Computed values

Within DFT (LDA), K3NaSiCN4 in Cm (remark: doubtful: it includes the strain energy of another functional's geometry) is found to have a ΔE_mix vs. C2/m K4SiCN4 and C2/m Na4SiCN4 of 17.08 meV atom⁻¹.